Compound  Symmetry  System  Method  Remark  Result  expt.
hexagonal WSi2  P6222  -1% uniaxial strain along [1-100]  r2SCAN  doubtful: the gap is so narrow that the bands may be crossed or inverted  calculated bandgap energy 0.14 eV  WSi2 (hexagonal, P6222): band gap 0.4 eV (film, resistivity vs temperature)
Ba<sub>2</sub>MgAl<sub>7</sub> intermetallic  P-4m2, No. 115  -  r2SCAN  -  resistivity ρ at 300 K 23.8 uOhm cm  -
Ba4 Se1 Te3  Cmmm, No. 65  -  PBEsol  doubtful  m<sub>e</sub>* 0.36 mₑ  -
Ge1 In2 Mg1 N4  I-42m, No. 121  (100) in-plane biaxial strain of -1.5%, no out-of-plane cell relaxation  GLLB-SC  -  calculated bandgap energy 2.11 eV  -
perovskite KZnF3  Pm-3m  at 10 GPa  HSE06  -  calculated lowest direct bandgap 8.789 eV  -
WNb<sub>5</sub>C<sub>6</sub> (tungsten niobium carbide)  P-6m2, No. 187  -  HSE06  -  calculated bandgap energy 0.00 eV  -
BaPt<sub>3</sub>P (barium platinum phosphide)  P4mm, No. 99  keeping the SrPt<sub>3</sub>P lattice  PBEsol  -  electronic density of states near the Fermi level (within about 0.2 eV) 0.575 states/eV per atom; intraband plasma frequency ω<sub>p</sub> (isotropic average) 4.194 eV; ω<sub>p</sub> (basal plane) 3.637 eV; c-axis Drude plasma frequency 5.129 eV; ρ × λ (directional average) 14.14 10⁻¹⁶ Ω m²; basal-plane resistivity scaling figure of merit (ρ<sub>0λ</sub>) 16.43 10⁻¹⁶ Ω m²  -
AlBN2  Cm  -  LDA  -  average volume per atom 8.4 Å3/atom  -
Fe3CoPd2  P4/mmm  on the lattice of Fe3CoNi2  PBEsol  without LO-TO splitting  highest optical phonon frequency at Γ 331 cm-1  -
AgScZr<sub>2</sub> intermetallic  Pmm2, No. 25  -  SevenNet-l3i5 (machine-learned potential)  -  isotropic shear modulus μ (Hill approximation) 26.90 GPa; isotropic Young's modulus in the Voigt–Reuss–Hill (VRH) scheme 71.87 GPa; ν (Hill average) 0.336; v<sub>L</sub> (polycrystal) 4.106 km s⁻¹; transverse sound velocity v<sub>t</sub> of the polycrystalline aggregate 2.041 km s⁻¹; Debye temperature from elastic constants 245.0 K  -
YNiInSi2  I-4m2  -  r2SCAN  without LO-TO splitting  highest optical phonon frequency at Γ 459 cm-1  -
TaVGa2  Amm2  -  rev-vdW-DF2  -  average volume per atom 15.4 Å3/atom  -
MgAgInSn  Cm  -  MACE-MPA-0 (machine-learned potential)  -  frequency of the lowest Γ-point optical mode (negative values denote imaginary frequencies) 71.38 cm-1  -
RbK2OCl  P4/mbm  -  PBEsol  -  hole effective mass (harmonic mean over directions) 1.065 mₑ; isotropic shear modulus μ (Hill approximation) 11.81 GPa; isotropic Young's modulus in the Voigt–Reuss–Hill (VRH) scheme 29.75 GPa; elastic stiffness coefficient c<sub>11</sub> 31.67 GPa; elastic stiffness coefficient c<sub>12</sub> 14.58 GPa; elastic stiffness coefficient c<sub>13</sub> 11.29 GPa  -
hcp ruthenium  -  +3% axial strain in the [0001] direction  N12  -  frequency of the lowest Γ-point optical mode (negative values denote imaginary frequencies) 180.4 cm-1  -
Li3PSe4  I-42m  -  SevenNet-0 (machine-learned potential)  -  average volume per atom 23.9 Å3/atom  -